Simulation summary

We ran r²SCAN-D4//ωB97X-D3(BJ) on the dissociative attachment process e + GaCl2(OH2) → Cl⁻ + GaCl(OH2) in the gas phase (remark: not checked against measurements) and found that its thermochemical threshold energy at 0 K is -1.02 eV. When a polar o-phase (Pca21) ZrO2 (011) film with 4 layers of metal ions and vacuum on both sides (bulk polarization along c, pristine surfaces, named by the polarization of the unrelaxed slab) is calculated with r²SCAN+rVV10 (remark: not checked against measurements; the film left that phase as it relaxed, and what it became depends on the search), the mean bond length of O bound to 3 cations (at the polarization's negative face) is 2.15 Å and the mean Bader charge of O bound to 3 cations (at the polarization's negative face) is -1.31 e. We ran transition-state theory on RPBE//r²SCAN+rVV10 on the etch step (*O)SiF3 + HF(g) → *OH + SiF4(g) (HF breaking the last Si-O back bond; once the site has reacted with 1 HF) on a-SiO2 (4.1 F/nm²) (at the Si atom initially coordinated to three F at 1.56, 1.57 and 1.57 Å and one O at 1.61 Å, breaking the 1.61 Å bond, 1.45 nm² supercell) (remark: r2SCAN+rVV10 missed its lab check on barriers; one patch of a glass that a learned potential made; one site of one small amorphous model; the surface is metastable, as it has a lower form) and found that its log10 of the rate of crossing the barrier in s⁻¹ (from the gas at 1 Torr, per free site, 25 °C) is -16.5, its log10 of the rate of crossing the barrier in s⁻¹ (from the gas at 1 Torr, per free site, 250 °C) is -8.4 and its log10 of the rate of crossing the barrier in s⁻¹ (from the gas at 1 Torr, per free site, 600 °C) is -4.0. When N2H4 adsorbed on Si0.5Ge0.5(100)-(2×1), with one Cl on each dimer atom (coverage 0.82 per nm², intact) is calculated with r²SCAN+rVV10 (remark: one random arrangement of the alloy), the net Bader charge on the adsorbate is 0.04 e and the vacuum level shift on adsorption is -0.40 eV. We ran HSE06-D3(BJ)//r²SCAN+rVV10 on the reaction Si-H* + Ge2H6 → Si-GeH2(GeH3)* + H2 on H-capped silicon (100)-(2×1) surface, one H on each atom of the dimers (simulation cell cross-section 1.18 nm²) (remark: not checked against measurements) and found that its reaction energy (from the separated reactants to the separated products, with the product in its lowest form found) is -0.63 eV. When the gas-phase unimolecular decomposition of the InH(NH2)2 cation to In(NH2)2 + H⁺ is calculated with ωB97M-V//ωB97X-D3(BJ) (remark: not checked against measurements), the dissociation energy at 0 K is 8.10 eV. We ran DFT-r2SCAN on the (Si_In–O_i) defect complex in bixbyite In2O3 (-1 charge state, on the indium site with 6 oxygen neighbors between 2.13 and 2.23 Å) and found that its Bader charge of O (one atom 3.1 Å from the defect's centre) is -1.28 e, its Bader charge of O (one atom 3.2 Å from the defect's centre) is -1.28 e, its Bader charge of O (mean over 2 atoms 3.5 Å from the defect's centre) is -1.28 e, its Bader charge of In (one atom 3.5 Å from the defect's centre) is 1.94 e, its Bader charge of O (one atom 3.8 Å from the defect's centre) is -1.27 e and its Bader charge of O (one atom 4.0 Å from the defect's centre) is -1.25 e. We ran r²SCAN with spin–orbit coupling on BaZn2Sn2 [P4/nmm] (r2SCAN structure) and found that its product ρλ of resistivity and mean free path (constant mean free path, along a) is 17.6 ×10⁻¹⁶ Ω m², its product ρλ of resistivity and mean free path (constant mean free path, along c) is 136 ×10⁻¹⁶ Ω m² and its product ρλ of resistivity and mean free path (constant mean free path, from the conductivity's mean over directions) is 24.8 ×10⁻¹⁶ Ω m². We ran rev-vdW-DF2 on Co in place of one Ir atom 0.7 Å below the stepped Ir(211) surface (remark: this method missed its lab check on pure metals) and found that its substitution energy (Co taken from ferromagnetic solid Co, Ir returned to solid Ir) is 0.09 eV and its segregation energy (from the like site 4.6 Å deep, negative if this site is favored) is -0.13 eV. We ran RPBE//rev-vdW-DF2 on the step in which adsorbed Al(CH3)3 and adsorbed TaF5 react to give adsorbed Al(CH3)3F and adsorbed TaF4 on Al-terminated Al3Ta(110) (remark: further bonds break past the saddle) and found that its activation barrier from the separately adsorbed reactants is 1.63 eV. When the gas-phase protolysis TaF5 + CH3OH → Ta(CH3O)F4 + HF is calculated with CCSD(T)//ωB97X-D3(BJ) (remark: the same calculation in ωB97M-V missed its lab check on activation energies; the saddle lies below the separated products; its basis overbinds saddles with such heavy atoms, so the barrier is probably too low), the activation enthalpy at 298 K (from separated reactants, singlet path) is -16.0 kJ/mol. When an O atom (bonded to 1 In, 1 Ga and 1 Zn; 3.77 Å from the defect) at an O vacancy holding one H (charge -1; as H on metal; the missing O was bonded to 2 In and 1 Zn; nearest metals In at 1.9 Å, In at 2.0 Å, In at 2.6 Å, Ga at 3.2 Å and Ga at 3.3 Å) in amorphous InGaZnO4 (cooled at 270 K/ps) is calculated with LAK on r²SCAN geometries (remark: such values missed their lab check; a learned potential made the glass; metals trap two of the electrons, and in HSE06 such forms are almost never as stable as charge +1; includes a lasting rearrangement of the glass), the quadrupole coupling C_Q of ¹⁷O is 4.67 MHz.